First-principles data

At the r2SCANh+SOC level, Rb$_{4}$Au$_{4}$Se$_{2}$TeS in Imm2 shows a theoretical band gap E$_{g}$ of 2.56 eV.
At the LAK level, CoNi$_{2}$Cd$_{3}$ in P4/mmm shows a theoretical band gap E$_{g}$ of 0.00 eV.
According to WC, LaYPd2 in Fm-3m (on the lattice of LaYAg2) has a theoretical band gap E$_{g}$ of 0.00 eV.
According to PBEsol+D3(BJ), ζ′-Au$_{5}$Sn (ε = +1.5% along [0001], all other strain components zero) has a theoretical band gap E$_{g}$ of 0.00 eV. Measurements on unstrained Au5Sn (R32) find a band gap of 0 eV (a metal, no gap).
According to r²SCAN, Rb$_{2}$CaCl$_{2}$I$_{2}$ in I4/mmm ((001) biaxial strain, ε = +1%) has a theoretical band gap E$_{g}$ of 4.78 eV.
According to HSE06, β-Ga$_{2}$O$_{3}$ ((100) biaxial strain, ε = -1.2%) has a theoretical band gap E$_{g}$ of 4.28 eV. When unstrained Ga2O3 (β, C2/m) is measured, the band gap is 4.85 eV.
According to TASK, K2MgBrClI2 in Immm has a theoretical band gap E$_{g}$ of 6.10 eV.
According to HISS, LaAlSeS in Pm ((001) biaxial strain, ε = -0.8%) has a theoretical band gap E$_{g}$ of 0.87 eV.
According to vdW-DF-cx, Ni$_{5}$BiTe$_{2}$ in I4/mmm has a theoretical band gap E$_{g}$ of 0.00 eV.
According to PBEsol, BeZn$_{2}$CdSe$_{4}$ in P$\bar{4}$2m has a theoretical band gap E$_{g}$ of 1.38 eV.
According to GLLB-SC, MgTe$_{2}$ in Pnnm has a theoretical band gap E$_{g}$ of 1.50 eV.
According to r2SCAN+D3(BJ), HfZrTiS6 in Cm, No. 8 (under uniaxial strain of +2.4% in the [010] direction, other dimensions fixed) has a theoretical band gap E$_{g}$ of 0.75 eV.
According to rSCAN, Rb$_{2}$HgGeSe$_{4}$ in I$\bar{4}$2m has a theoretical band gap E$_{g}$ of 1.91 eV.
According to HSE06, Cs2AgCl7 in I4/mmm (+2.4% uniaxial strain along [001]) has a theoretical band gap E$_{g}$ of 1.86 eV.
At the HSE06 level, Mo2IrRh in Pmm2 shows a theoretical band gap E$_{g}$ of 0.00 eV.
According to BEEF-vdW, γ-TiAl in P4/mmm (ε_[001] = -2%, uniaxial) has a theoretical band gap E$_{g}$ of 0.00 eV. Experiment gives unstrained TiAl (phase not stated) a band gap of 0 eV (metallic, no gap).
According to HSE06, Sc9HfZr2 in Immm has a theoretical band gap E$_{g}$ of 0.00 eV.
According to HSEsol, TaVNi$_{6}$ in Cmmm has a theoretical band gap E$_{g}$ of 0.00 eV.
According to HSE03, Ti$_{2}$CuAg$_{3}$ in P$\bar{6}$m2 ((11$\bar{2}$0) biaxial strain, ε = -1.5%) has a theoretical band gap E$_{g}$ of 0.00 eV.
At the GW (G0W0 from r2SCAN) level, Rb$_{2}$Ga$_{2}$SiGe in Amm2 shows a theoretical band gap E$_{g}$ of 0.20 eV.
According to LDA, 1T-HfS2 in P-3m1 (+1.5% biaxial strain in the (0001) plane) has a theoretical band gap E$_{g}$ of 0.96 eV. As measured, HfS2 (P-3m1) has a band gap of 1.96 eV (n-type).
According to HSE06, Mg2Y2LuIn in P-3m1 (-1.5% biaxial strain in the (0001) plane) has a theoretical band gap E$_{g}$ of 0.00 eV.
According to GW (G0W0 from r2SCAN), chalcopyrite ZnGeP$_{2}$ ((001) biaxial strain, ε = +3.6%) has a theoretical band gap E$_{g}$ of 1.50 eV. In the lab, unstrained ZnGeP2 (I-42d) shows a band gap of 2.2 eV.
At the HSE06 level, Ga$_{3}$Al$_{2}$AsSb$_{4}$ in Imm2 (ε_[010] = -0.75%, uniaxial) shows a theoretical band gap E$_{g}$ of 0.98 eV.
According to PBEsol, Zn$_{2}$GaAl in C2/m (at a pressure of 16 GPa) has a theoretical band gap E$_{g}$ of 0.00 eV.
At the optPBE-vdW level, Ti$_{3}$SeS$_{5}$ in R3 shows a theoretical band gap E$_{g}$ of 0.00 eV.
At the HSE06 level, Heusler MnFe$_{2}$Si (biaxially strained by +1.6% in the (110) plane, cell otherwise fixed) shows a theoretical band gap E$_{g}$ of 0.00 eV.
According to HSE06, RbBaSrO$_{6}$Br in R3m has a theoretical band gap E$_{g}$ of 2.77 eV.
According to HSE06, Ti$_{2}$CoN in Cmcm has a theoretical band gap E$_{g}$ of 0.00 eV.
According to HISS+SOC, TaAu$_{5}$ in C2/m (at a pressure of 12 GPa) has a theoretical band gap E$_{g}$ of 0.00 eV.
At the DD-RSH-CAM level, MgAl$_{2}$SeS$_{3}$ in Cm shows a theoretical band gap E$_{g}$ of 4.28 eV.
At the GLLB-SC level, SrBr$_{2}$ in P4$_{2}$/mnm (at the lattice parameters of CaBr$_{2}$) shows a theoretical band gap E$_{g}$ of 8.41 eV.